Calculated properties

rVV10 predicts that a sheet of Hf2PSe2 [R-3m] (2 layers) has an electronic density of states near the Fermi level (within about 0.2 eV) of 0.322 states/eV per atom.
HSE06 hybrid DFT gives the (11-20) surface of O3-NaTiS2 [R-3m] (13.9 Å film) an E_vac − E_F of 3.6 eV.
r2SCAN meta-GGA gives the (10-10) face of hexagonal Ta2RuN3 [P-62m] (4.4 Å film) an average nearest-neighbor distance of 1.967 angstrom, a vertical distance between the film's topmost and bottommost nuclei of 3.354 angstrom and a minimum distance between any two atoms of 1.967 angstrom.
OFR2 predicts that rhombohedral AgAu3In4O8 [R-3m] has a theoretical band-gap energy of 0.3 eV.
optB88-vdW predicts that In3Bi3Te2Se4 [P1] (remark: doubtful: the gap is so narrow that the bands may be inverted) has a CBM effective mass of 0.14 m_0.
r2SCAN meta-GGA gives monoclinic La5Si2O12 [C2/m] an electronic density of states near the Fermi level (within about 0.4 eV) of 0.554 states/eV per atom.
mBEEF gives Zr4PdAg [P4/mmm] an electronic density of states near the Fermi level (within about 0.2 eV) of 0.533 states/eV per atom.
TPSS gives a germanium dopant on a tungsten site in scheelite-type barium tungstate (1 in 4) a net spin magnetization integrated over the cell of 2 μB and a max. atomic spin moment m_s of 0.505 μB.
r2SCAN+rVV10 predicts that Ca2Ir3Si [R-3m] has an electronic density of states near the Fermi level (within about 0.4 eV) of 0.584 states/eV per atom.
OFR2 predicts that tetragonal AuAgIn [I4mm] has an electronic density of states near the Fermi level (within about 0.2 eV) of 0.267 states/eV per atom.
r2SCAN meta-GGA gives La2CuNiRu2Ge4 [C222] a bulk modulus B of 112 GPa.
vdW-DF-cx predicts that neutral antisite gold on the tellurium sublattice in tetragonal LiLa2AuO2Te2 [P-4m2] (32-atom cell, from the pure elements) (remark: doubtful: it includes the strain energy of another functional's geometry) has an energy of formation of 2.1 eV.
HSE06 hybrid DFT predicts that a niobium dopant on a tantalum site in tetragonal TiTaGe [I4/mmm] (1 in 10) has a substitution energy E_sub of -0.2 eV.
SOGGA gives the (100) surface of Rh3Ga [Pmmn] (4.4 Å film) (remark: doubtful: it includes the strain energy of another functional's geometry) an E_surf of 2.0 J m-2.
WC predicts that a neutral Sn-on-Se antisite (2-fold site) in a sheet of Sn3Se3S (28-atom cell) (remark: doubtful) has an electron affinity (EA) of 4.3 eV.
HISS gives the (001) surface of NbMo [Fd-3m] (12.8 Å film) a theoretical band-gap energy of 0.0 eV.
r2SCAN meta-GGA predicts that the (100) face of tetragonal Hf2Ge [I4/mcm] (13.1 Å film) has an electronic density of states near the Fermi level (within about 0.2 eV) of 0.577 states/eV per atom.
r2SCAN meta-GGA gives Cr substituting for Mn in H4MnPO5F [P-1] (1 in 4) a net spin magnetization integrated over the cell of 19 μB and a max. atomic spin moment m_s of 4.427 μB.
DFT-LDA predicts that Cu substituting for Zn (site 1 of 2) in Cd2Zn3O5 [Imm2] (1 in 9) has a net spin magnetization integrated over the cell of 1.042 μB and a max. atomic spin moment m_s of 0.527 μB.
PET-MAD-S 1.6 (machine-learned potential) gives tetragonal CaAuBi2 [P4/nmm] a formation enthalpy of -0.5 eV/atom.
HSE06 hybrid DFT predicts that the (100) surface of AlSiP3 [Pnma] (11.7 Å film) (remark: doubtful: the cells may differ in a second way, such as a distortion that only some of them made, so their differences needn't come from the stated change) has an ionization potential (IP) of 5.6 eV.
HSE06 hybrid DFT gives the (100) face of tetragonal BaRhIrSn2 [I-4m2] (8.9 Å film) (remark: doubtful) an E_vac − E_F of 3.8 eV.
r2SCAN+SOC predicts that rhombohedral GaAl4P2As3 [R3m] has a directional harmonic mean hole mass ⟨1/m_h*⟩⁻¹ of 0.263 m_0.
MACE-MPA-0 (machine-learned potential) predicts that the (11-20) surface of GaAl3AsSb3 [P3m1] (10.7 Å film) has an E_surf of 0.5 J m-2.